Computed values

Formula & Space group & Functional & Result \\
\hline
monoclinic Ag1 Au2 Li1 Na2 Se3 & C2/m & r²SCANh & calculated E$_g$^dir 2.95 eV; calculated fundamental gap including spin–orbit effects 2.68 eV; crystallographic density D$_x$ 5.80 g/cm³; signed distance to the hull of all other phases (positive above) 51 meV per atom \\
Cs2S2O5 & P21/m & HSE & calculated E$_g$^dir 4.71 eV; calculated fundamental gap including spin–orbit effects 4.67 eV \\